Computed values

## trigonal CaIMgP (space group #164)
HSE06 hybrid DFT results
volume: 29.6 Å3/atom

## rhombohedral O8Pa3Tl (space group #166)
r²SCAN+rVV10 results
volume: 14.8 Å3/atom

## Ta3Al2C2 (space group R-3m)
r2SCAN meta-GGA results
volume: 14.0 Å3/atom

## Ni5Cu10C2 (space group P-3m1)
r2SCAN meta-GGA results
volume: 10.6 Å3/atom

## monoclinic N5TiZr3 (space group #8)
r2SCAN meta-GGA results
volume: 12.5 Å3/atom

## BaNi3CoO8 (space group R-3m)
r²SCAN+U results
volume: 13.2 Å3/atom

## triclinic Ba16CuO48Sr7U8 (space group #2)
HSE06 hybrid DFT results
volume: 17.0 Å3/atom

## FeSi16C15 (space group P3m1)
r2SCAN meta-GGA results
volume: 10.7 Å3/atom

## rhombohedral Al3MoO6 (space group #146)
r²SCAN+U results
volume: 9.4 Å3/atom

## CsTi9Al2Bi3 (space group P-3m1)
r²SCAN+rVV10 results
volume: 21.7 Å3/atom

## orthorhombic HgLi2S2 (space group #33)
r²SCAN+rVV10 results
volume: 19.4 Å3/atom

## Co2HfSi (space group Cmcm)
r2SCAN meta-GGA results
volume: 13.5 Å3/atom